{"compound": "Ba2OBr2", "space_group": "Cmmm", "method": "HSE06@PBE", "theoretical lowest direct bandgap [eV]": 4.759}